PBE gives a neutral In-on-Sc antisite defect in ScCu$_2$InO$_4$ [P$\bar{3}$m1, trigonal] (relative to the pure elements, supercell of 32 atoms) (remark: doubtful: it includes the strain energy of another functional's geometry) a formation energy of 5.41 eV.

PBE predicts that a neutral O interstitial in YCdInO4 [R3m] (28-atom cell, from the pure elements) (remark: doubtful: it includes the strain energy of another functional's geometry) has a formation energy of 1.01 eV.

r2SCAN gives a neutral missing Cu atom (next to 4 Al and 4 Cu) in NiCu$_2$Al [F$\bar{4}$3m, cubic] (relative to the pure elements, supercell of 32 atoms) (remark: doubtful: it includes the strain energy of another functional's geometry) a formation energy of 0.56 eV.

PBEsol gives a neutral missing Cr atom (site 2 of 4) in Cr$_4$S$_3$Se$_3$ [R3, rhombohedral] (relative to the pure elements, supercell of 30 atoms) a formation energy of 1.79 eV.

PET-OMat-S (machine-learned potential) predicts that a neutral Si vacancy (site 5 of 8) in HfTiTa2Si8 [Pm] (24-atom cell, from the pure elements) has a formation energy of 0.32 eV.

PBEsol predicts that a neutral Ge vacancy (site 2 of 2) in 4H-Ge [P63/mmc] (32-atom cell, from the pure elements) (remark: doubtful) has a formation energy of 2.17 eV.

PBEsol predicts that a neutral O vacancy (next to 2 Ge) in Cs2TiGe3O9 [P63/m] (30-atom cell, from the pure elements) (remark: doubtful: it includes the strain energy of another functional's geometry) has a formation energy of 3.61 eV.

PBEsol gives a neutral missing Ti atom (site 1 of 2) in ZrTi$_4$N$_5$ [C2/m, monoclinic] (relative to the pure elements, supercell of 30 atoms) a formation energy of 3.37 eV.

PBE predicts that a neutral missing Cu atom in Li$_2$CuS$_2$ [Pmm2, orthorhombic] (relative to the pure elements, supercell of 30 atoms) has a formation energy of 1.66 eV.

PBEsol gives a neutral missing Si atom in orthorhombic tridymite (SiO$_2$) [C222$_1$, orthorhombic] (supercell size: 36 atoms, chemical potential limit: Si-rich) (remark: doubtful) a formation energy of 14.81 eV.

PBE+D3(BJ) gives a neutral Cu vacancy in CuAgAl2Se4 [I-4] (32-atom cell, from the pure elements) (remark: doubtful: it includes the strain energy of another functional's geometry) a formation energy of 0.45 eV.

PBEsol predicts that a neutral Al-on-Te antisite defect in Al$_2$CTe [R3m, rhombohedral] (relative to the pure elements, supercell of 64 atoms) has a formation energy of 1.27 eV.